A (0 1 0)-oriented surface of VCrAs2 (vanadium chromium arsenide) (Pmc21, #26) (film thickness 18.5 Å) was studied in WC, where its DOS near E<sub>F</sub> (about ±0.2 eV) equals 0.710 states/eV per atom.
Within PBEsol, a (010)-oriented surface of ZrTi<sub>2</sub>N<sub>3</sub> (Immm) (8.8 Å thick layer) is found to have a DOS near E<sub>F</sub> (about ±0.2 eV) of 0.493 states/eV per atom.
Within r²SCAN, a (11-20)-oriented surface of WC-type niobium nitride (P-6m2) (14.8 Å thick layer) is found to have a DOS near E<sub>F</sub> (about ±0.2 eV) of 0.329 states/eV per atom.
A (001)-oriented surface of pyrite-type copper disulfide (5.7 Å thick layer) was studied in LDA, where its DOS near E<sub>F</sub> (about ±0.2 eV) equals 0.808 states/eV per atom.
A (11-20)-oriented surface of CoRhAl<sub>4</sub> (R-3m) (4.1 Å thick layer) was studied in PBE, where its DOS near E<sub>F</sub> (about ±0.2 eV) equals 0.730 states/eV per atom.
A (10-10)-oriented surface of TiMoN<sub>2</sub> (P-3m1) (7.3 Å thick layer) was studied in PBE, where its DOS near E<sub>F</sub> (about ±0.2 eV) equals 0.567 states/eV per atom.
Within PBE, a (11-20)-oriented surface of HfWVC<sub>3</sub> (P3m1) (6.3 Å thick layer) is found to have a DOS near E<sub>F</sub> (about ±0.2 eV) of 0.570 states/eV per atom.
Within LDA, TiNbO<sub>4</sub> (Cmmm) is found to have a DOS near E<sub>F</sub> (about ±0.2 eV) of 0.594 states/eV per atom.
VFeB2 (Amm2) was studied in r²SCAN, where its DOS near E<sub>F</sub> (about ±0.2 eV) equals 0.452 states/eV per atom, its mean carrier speed at the Fermi energy equals 3.111 10⁵ m/s, its electron spin polarization in an energy window around E<sub>F</sub> equals -2.59 % and its largest local magnetic moment (spin contribution) equals 2.041 Bohr magnetons.
Within PBE, the (100) surface of HfTi2 (C2/m) (15.9 Å film) is found to have a DOS near E<sub>F</sub> (about ±0.2 eV) of 1.283 states/eV per atom.
A (010)-oriented surface of CaSn (Cmcm) (5.7 Å thick layer) was studied in PBEsol, where its DOS near E<sub>F</sub> (about ±0.2 eV) equals 0.443 states/eV per atom.
A (110)-oriented surface of AgCuNiSn (F-43m) (4.4 Å thick layer) was studied in PBE, where its DOS near E<sub>F</sub> (about ±0.2 eV) equals 0.627 states/eV per atom.